Simulation summary

ordered CsRbTe0.5S0.5Se2 (space group Cm, monoclinic) by PBEsol → calculated bandgap 0.79 eV
Pb5Sn2Se7 (space group C2/m, monoclinic), (010) face, film thickness 13.4 Å by r2SCAN (remark: doubtful: it includes the strain energy of another functional's geometry) → specific surface energy 0.27 J/m2
Ti5Ge3 (space group P63/mcm), Sr substituting for Ti (15-fold site), 1 in 20 by HSE06 → electronic DOS in a window of about ±0.4 eV centered on the Fermi energy 0.433 states/eV per atom
TiCo2Al2 (space group I4mm), (100) surface, 11.2 Å film by PBEsol → specific surface energy 2.79 J/m2
YbNi4Au (space group F-43m, cubic) by PBEsol → a-axis length 6.840 Å; vs expt.: a = 6.952 Å (MgSnCu4 type, X-ray diffraction)
ZrTiN2 (space group P-3m1), (10-10) surface, 6.3 Å film by HSE06 (remark: doubtful) → electronic DOS in a window of about ±0.2 eV centered on the Fermi energy 0.291 states/eV per atom
YScSe2 (space group R3m, rhombohedral), (11-20) face, film thickness 3.8 Å by r2SCAN+SOC → electronic DOS in a window of about ±0.2 eV centered on the Fermi energy 0.820 states/eV per atom
Ca2AlTaO6 (space group P21/c) by HSE06 → min. internuclear distance 1.910 Å